First-principles data

transition-state theory on r2SCAN+rVV10 run on a-HfO₂ (6.7 OH nm⁻²) bearing Mo(cht)(CO)₂* from Mo(cht)(CO)₃ → Mo(cht)(CO)₂* + CO, H2 adsorbed, 1.19 nm² supercell (remark: not checked against measurements; one patch of a glass that a learned potential made; the precursor's own reaction is doubtful; the reference surface relaxed to a lower form) finished: log10 of the rate constant of molecular desorption in s⁻¹ (450 °C) = 13.2
transition-state theory on r2SCAN+rVV10 run on CoSi₂(111) (bare, Si-Co-Si termination), HfCl4 adsorbed on a full inhibitor layer of butanethiol (bound by BuSH → C4H9S* + H*; 3.6 per nm²), 1.10 nm² supercell (remark: not checked against measurements; with estimated vibrations) finished: log10 of the rate constant of molecular desorption in s⁻¹ (150 °C) = 12.4
transition-state theory on HSE06-D3(BJ)//r2SCAN+rVV10 run on amorphous Si3N4 with 4.3 NH2 and 4.3 NH per nm², MoCl5 adsorbed on a full inhibitor layer of butyltrihydroxysilane (bound by Si(nBu)(OH)3 + NH2* → SiC4H11O3* + NH3; 3.4 per nm²), 1.16 nm² cell (remark: not checked against measurements; its electronic state is in doubt; one patch of a glass that a learned potential made; the slab has a lower form; with estimated vibrations) finished: log10 of the rate constant of molecular desorption in s⁻¹ (250 °C) = 11.4, log10 of the rate constant of molecular desorption in s⁻¹ (400 °C) = 12.6
transition-state theory on optB88-vdW//r2SCAN+rVV10 run on bare Cu(111), HfCl4 adsorbed on a full inhibitor layer of octylphosphonic acid (bound by OctPO3H2 → PC8H18O3* + ½ H2; 5.4 per nm²), less one molecule per cell,, 1.48 nm² cell (remark: not checked against measurements; the reference layer relaxed to a lower form; with estimated vibrations) finished: log10 of the rate constant of molecular desorption in s⁻¹ (150 °C) = 12.3
transition-state theory on HSE06-D3(BJ)//r2SCAN+rVV10 run on amorphous SiO2 with 4.1 OH per nm², Co(CO)3(NO) adsorbed on a full inhibitor layer of (dimethylamino)trimethylsilane (bound by SiMe3(NMe2) + H* → SiC3H9* + C2H7N; 2.8 per nm²), 1.45 nm² cell (remark: not checked against measurements; its electronic state is in doubt; one patch of a glass that a learned potential made; the slab has a lower form; with estimated vibrations) finished: log10 of the rate constant of molecular desorption in s⁻¹ (150 °C) = 12.4
transition-state theory on r2SCAN+rVV10 run on clean molybdenum (110) surface, tricarbonyl(trimethylenemethane)ruthenium adsorbed on a full inhibitor layer of acetic acid (bound by AcOH → C2H3O* + O* + ½ H2; 3.9 per nm²), less one molecule per cell,, 1.54 nm² supercell (remark: not checked against measurements; it binds more strongly between the inhibitors; rates may be too high at low temperature; with estimated vibrations) finished: log10 of the rate constant of molecular desorption in s⁻¹ (150 °C) = 10.1, log10 of the rate constant of molecular desorption in s⁻¹ (250 °C) = 12.0
transition-state theory on optB88-vdW//r2SCAN+rVV10 run on bare Ru(0001), HfCl4 adsorbed on a full inhibitor layer of CF3C2H4SH (bound by CF3C2H4SH → C3H4SF3* + ½ H2; 5.7 per nm²), 1.57 nm² cell (remark: not checked against measurements; with estimated vibrations) finished: log10 of the rate constant of molecular desorption in s⁻¹ (150 °C) = 12.7
transition-state theory on rev-vdW-DF2//r2SCAN+rVV10 run on clean tungsten (110) surface, H2 adsorbed on a full inhibitor layer of diethyl sulfide (bound by Et2S → C2H5S* + C2H5*; 2.7 per nm²), 1.48 nm² supercell (remark: r2SCAN+rVV10 missed its lab check on layers' densities and losses; the reference surface relaxed to a lower form) finished: log10 of the rate constant of molecular desorption in s⁻¹ (150 °C) = 11.3, log10 of the rate constant of molecular desorption in s⁻¹ (250 °C) = 11.2, log10 of the rate constant of molecular desorption in s⁻¹ (350 °C) = 11.1, log10 of the rate constant of molecular desorption in s⁻¹ (450 °C) = 11.1
transition-state theory on r2SCAN+rVV10 run on bare TiN(100) slab, (ethylcyclopentadienyl)(pyrrolyl)ruthenium adsorbed on a full inhibitor layer of acetylacetone (enol) (bound by Hacac → C5H7O2* + ½ H2; 3.4 per nm²), 1.78 nm² supercell (remark: not checked against measurements; its electronic state is in doubt; with estimated vibrations) finished: log10 of the rate constant of molecular desorption in s⁻¹ (150 °C) = 12.4
transition-state theory on ωB97M-V//r2SCAN+rVV10 run on GaN(0001) with 3/4 ML OH and 1/4 ML H₂O on the top-layer Ga atoms, Mo(CO)6 adsorbed, 1.05 nm² supercell (remark: not checked against measurements; the polar slab has an unscreened field; the slab has a lower form) finished: log10 of the rate constant of molecular desorption in s⁻¹ (150 °C) = 12.8
transition-state theory on optB88-vdW//r2SCAN+rVV10 run on native oxide of tungsten, modeled as amorphous WO₃ with 4.1 OH per nm², MoO2Cl2 adsorbed on a full inhibitor layer of 3-hexyne (bound by hexyne + H* → C6H11*; 2.7 per nm²), 1.46 nm² supercell (remark: not checked against measurements; one patch of a glass that a learned potential made; with estimated vibrations) finished: log10 of the rate constant of molecular desorption in s⁻¹ (250 °C) = 11.4, log10 of the rate constant of molecular desorption in s⁻¹ (400 °C) = 12.5, log10 of the rate constant of molecular desorption in s⁻¹ (550 °C) = 13.2
transition-state theory on rev-vdW-DF2//r2SCAN+rVV10 run on Cu₂O(100) with 5.6 μ-OH/nm² (a copper native-oxide model) bearing the O-MoOF₃* product of O-H* + MoOF₄ → O-MoOF₃* + HF, H2 adsorbed, 1.43 nm² supercell (remark: not checked against measurements; the precursor's own reaction is doubtful) finished: log10 of the rate constant of molecular desorption in s⁻¹ (150 °C) = 12.9, log10 of the rate constant of molecular desorption in s⁻¹ (250 °C) = 12.8, log10 of the rate constant of molecular desorption in s⁻¹ (350 °C) = 12.8, log10 of the rate constant of molecular desorption in s⁻¹ (450 °C) = 12.8
transition-state theory on rev-vdW-DF2//r2SCAN+rVV10 run on Si0.5Ge0.5(100)-(2×1), with one H on each dimer atom, (cyclopentadienyl)tris(dimethylamido)hafnium adsorbed, 1.22 nm² cell (remark: not checked against measurements; one random arrangement of the alloy) finished: log10 of the rate constant of molecular desorption in s⁻¹ (150 °C) = 12.7
transition-state theory on rev-vdW-DF2//r2SCAN+rVV10 run on OH-covered wurtzite CoO(0001) (5.7 bridging OH/nm²) as a model for the native oxide on Co, HfCl4 adsorbed on a full inhibitor layer of butanethiol (bound by BuSH + OH* → C4H9S* + H2O; 5.7 per nm²), less one molecule per cell,, 1.40 nm² supercell (remark: not checked against measurements; this method nearly closes the oxide's gap; with estimated vibrations) finished: log10 of the rate constant of molecular desorption in s⁻¹ (150 °C) = 11.5, log10 of the rate constant of molecular desorption in s⁻¹ (250 °C) = 12.7
transition-state theory on ωB97M-V//r2SCAN+rVV10 run on Si(100)-(2×1), with one NH2 and one H on each dimer, and every NH2 on the same side of the row, Mo(CO)6 adsorbed, 1.18 nm² cell (remark: not checked against measurements) finished: log10 of the rate constant of molecular desorption in s⁻¹ (150 °C) = 11.3, log10 of the rate constant of molecular desorption in s⁻¹ (250 °C) = 12.4, log10 of the rate constant of molecular desorption in s⁻¹ (350 °C) = 13.1
transition-state theory on rev-vdW-DF2//r2SCAN+rVV10 run on model native oxide of Mo: a-MoO₃, 4.1 OH nm⁻², tetrakis(dimethylamido)hafnium adsorbed on a full inhibitor layer of pyridine (bound by pyridine → C5H4N* + H*; 2.0 per nm²), less one molecule per cell,, 1.46 nm² supercell (remark: not checked against measurements; one patch of a glass that a learned potential made; with estimated vibrations) finished: log10 of the rate constant of molecular desorption in s⁻¹ (250 °C) = 11.3
transition-state theory on rev-vdW-DF2//r2SCAN+rVV10 run on hydroxylated monoclinic ZrO2(-111), with 4.5 bridging OH per nm², carrying the product of Mo(C6H6)2 → Mo(C6H6)* + C6H6, H2 adsorbed, 1.33 nm² supercell (remark: not checked against measurements; the precursor's own reaction is doubtful) finished: log10 of the rate constant of molecular desorption in s⁻¹ (350 °C) = 13.1, log10 of the rate constant of molecular desorption in s⁻¹ (450 °C) = 13.1
transition-state theory on rev-vdW-DF2//r2SCAN+rVV10 run on clean platinum (111) surface, H2O adsorbed on a full inhibitor layer of pyridine (bound by pyridine → C5H4N* + ½ H2; 4.2 per nm²), 1.67 nm² supercell (remark: r2SCAN+rVV10 missed its lab check on layers' densities and losses) finished: log10 of the rate constant of molecular desorption in s⁻¹ (150 °C) = 12.8
transition-state theory on HSE06-D3(BJ)//r2SCAN+rVV10 run on 4H-SiC(0001) with 1 ML of H (one atop each surface Si), tetrakis(tert-butoxo)hafnium adsorbed, 1.56 nm² supercell (remark: not checked against measurements; on the hexagonally stacked one of this polytype's two terraces) finished: log10 of the rate constant of molecular desorption in s⁻¹ (150 °C) = 9.1, log10 of the rate constant of molecular desorption in s⁻¹ (250 °C) = 11.0, log10 of the rate constant of molecular desorption in s⁻¹ (350 °C) = 12.3, log10 of the rate constant of molecular desorption in s⁻¹ (450 °C) = 13.1
transition-state theory on ωB97M-V//r2SCAN+rVV10 run on amorphous Al2O3 with 7.2 OH per nm², isopropoxodimethylaluminium adsorbed on a full inhibitor layer of (dimethylamino)trimethylsilane (bound by SiMe3(NMe2) + H* → SiC3H9* + C2H7N; 2.7 per nm²), 1.11 nm² cell (remark: not checked against measurements; one patch of a glass that a learned potential made; the slab has a lower form; with estimated vibrations) finished: log10 of the rate constant of molecular desorption in s⁻¹ (150 °C) = 4.9, log10 of the rate constant of molecular desorption in s⁻¹ (250 °C) = 8.1, log10 of the rate constant of molecular desorption in s⁻¹ (350 °C) = 10.3
transition-state theory on optB88-vdW//r2SCAN+rVV10 run on clean c-TaN(100), distorted, tetrakis(dimethylamido)hafnium adsorbed on a full inhibitor layer of ethanol (bound by EtOH → C2H5O* + ½ H2; 7.8 per nm²), less one molecule per cell,, 1.54 nm² supercell (remark: not checked against measurements; its electronic state is in doubt; the ideal slab's distortion is peculiar to this cell; with estimated vibrations) finished: log10 of the rate constant of molecular desorption in s⁻¹ (150 °C) = 9.8, log10 of the rate constant of molecular desorption in s⁻¹ (250 °C) = 11.6, log10 of the rate constant of molecular desorption in s⁻¹ (350 °C) = 12.8
transition-state theory on r2SCAN+rVV10 run on a-Ta₂O₅ at 4.7 OH nm⁻² with surface-bound O-MoH(C₅H₅)₂* from the Cp2MoH2 + O-H* step with H₂ elimination, H2 adsorbed, 1.27 nm² supercell (remark: not checked against measurements; one patch of a glass that a learned potential made; the precursor's own reaction is doubtful; the slab has a lower form) finished: log10 of the rate constant of molecular desorption in s⁻¹ (350 °C) = 13.0, log10 of the rate constant of molecular desorption in s⁻¹ (450 °C) = 13.0